Compound & System & Method & Remark & Core-level Ti 2p3/2 binding energy (from the Fermi level, calibrated to one measured line) [eV] \\
\hline
bare TiSi$_2$ (001) substrate (C54 phase) & surface Ti atom (bonded to 8 Si, and to Cl and Zr of the adsorbate; level with the adsorbate-free surface's top heavy atom; one of 2 alike) beside intact adsorbed ZrCl4, surface concentration Γ = 0.64 nm⁻² & PBEsol ΔSCF on r2SCAN+rVV10 geometries & its lab check passed, but had no case like this; the thin slab distorts; the surface is metastable, as it has a lower form; partly dissociated, with a bond stretched by over 18%; its calibration, in a metal, may not carry over & 453.92 \\
clean (100) surface of TiN & surface Ti atom (bonded to 5 N, and to Cl of the adsorbate; 0.1 Å below the adsorbate-free surface's top heavy atom; one of 2 alike) beside reacted SiH2Cl2 (split into ClH2Si (on Ti) and Cl (on Ti)), surface concentration Γ = 0.86 nm⁻² & RPBE ΔSCF on r2SCAN+rVV10 geometries & its lab check passed, but had no case like this; its calibration, in a metal, may not carry over; other products may be lower & 454.95 \\